Q: What does DFT-HSE06 give for LiSi2BN4 in I-4?
A: The theoretical band gap Eg is 4.40 eV.

Q: What does DFT-r2SCAN give for TiNi5Ge (titanium nickel germanide) in P63/mmc?
A: The theoretical band gap Eg is 0.00 eV.

Q: What does DFT-HSE06 give for Cs2TlSb in Fm-3m?
A: The theoretical band gap Eg is 0.60 eV.

Q: What does DFT-r2SCAN give for AgMg2InS4 in Cm?
A: The theoretical band gap Eg is 1.05 eV.

Task: estimate the DFT-HSE06 result for Ni2NbO5 (nickel niobium oxide) in P-1.
Answer: theoretical band gap Eg 2.30 eV

Task: estimate the DFT-r2SCAN result for Cu2ZnO2 (copper zinc oxide) in P1.
Answer: theoretical band gap Eg 0.11 eV

Q: What does r2SCAN+rVV10 give for Ga2RuOS2 in Pbcm?
A: The theoretical band gap Eg is 0.79 eV.

Task: estimate the DFT-HSE06 result for MgTe2I6 in Fddd.
Answer: theoretical band gap Eg 1.09 eV

Q: What does DFT-HSE06 give for CdSiAsP in I212121?
A: The theoretical band gap Eg is 1.86 eV.

Task: estimate the DFT-r2SCAN result for GaRuO4 in P2/c.
Answer: theoretical band gap Eg 0.70 eV

Q: What does DFT-HSE06 give for ZnGe(NH3)2S3 in R3?
A: The theoretical band gap Eg is 3.40 eV.

Q: What does DFT-PBEsol give for TiFe3C in Pm-3m?
A: The theoretical band gap Eg is 0.00 eV.

Task: estimate the r2SCAN+rVV10 result for Sn2(PO4)F in P-1 (no spin).
Answer: theoretical band gap Eg 3.57 eV

Task: estimate the DFT-HSE06 result for Pb2TiO4 (lead titanium oxide) in P42/mbc.
Answer: theoretical band gap Eg 2.54 eV

Q: What does DFT-HSE06 give for FeScGaIrO6 in P31m?
A: The theoretical band gap Eg is 1.79 eV.

Q: What does r2SCANh give for MoPO4 in P-1?
A: The theoretical band gap Eg is 3.24 eV.

Q: What does DFT-HSE06 give for KNaMoO4 (potassium sodium molybdenum oxide) in P3m1?
A: The theoretical band gap Eg is 6.17 eV.

Q: What does r2SCAN+rVV10 give for thallium(I) telluride in P63/mmc (remark: without spin-orbit coupling)?
A: The theoretical band gap Eg is 0.09 eV.

Task: estimate the r2SCAN+U result for MgNi2Mn3O8 in P2/m.
Answer: theoretical band gap Eg 1.08 eV

Task: estimate the DFT-HSE06 result for SrPtS2 (strontium platinum sulfide) in Cmcm.
Answer: theoretical band gap Eg 1.25 eV

Task: estimate the DFT-r2SCAN result for BaCaAuAs2 in Cmc21 (no spin).
Answer: theoretical band gap Eg 0.00 eV

Q: What does G0W0 with spin-orbit coupling give for Bi2WO6 in Pca21?
A: The theoretical band gap Eg is 3.75 eV.

Q: What does DFT-HSE06 give for Sr4Ca4Ti3Ge5O24 in I41/a?
A: The theoretical band gap Eg is 4.12 eV.

Experiment gives BN (P63/mmc) a band gap of 5.9 eV (hexagonal).
Task: estimate the DFT-HSE06 result for h-boron nitride in P63/mmc.
Answer: theoretical band gap Eg 5.52 eV

When PbCl2 (orthorhombic, Pnma) is measured, the band gap is 4.86 eV (5 K, from n=1 and n=2 excitons, assumed hydrogenic, exciton series).
Q: What does DFT-r2SCAN give for lead chloride in Fm-3m?
A: The theoretical band gap Eg is 3.83 eV.

Task: estimate the DFT-HSE06 result for Cs6MgGe6Si2 in Pbca.
Answer: theoretical band gap Eg 2.11 eV

Q: What does DFT-HSE06 give for CdMn3Se4 in Pmma?
A: The theoretical band gap Eg is 2.08 eV.

Task: estimate the DFT-HSE06 result for Cu2GaAlS4 (copper gallium aluminum sulfide) in I-42m.
Answer: theoretical band gap Eg 2.17 eV

In experiments on MgSiO3 (enstatite, Pbca), the band gap is 8.8 eV (300 K, normal-incidence specular reflectance).
Q: What does an optimally tuned hybrid give for magnesium metasilicate in R32?
A: The theoretical band gap Eg is 8.85 eV.

Q: What does r2SCAN+rVV10 give for CdBiAs in I212121?
A: The theoretical band gap Eg is 0.00 eV.

Q: What does DFT-HSE06 give for MgBe8C3N2 in P-3m1?
A: The theoretical band gap Eg is 2.55 eV.

Q: What does HSE06+D3 give for PdCrSe3 (palladium chromium selenide) in P-31m?
A: The theoretical band gap Eg is 0.00 eV.